Computed values

Compound; Space group; Case; Theory; Co site moment, m(Co) [μB]
TiSi; Pnma, no. 62; substitutional Co on the Ti site; RPBE on r²SCAN geometries; 0.16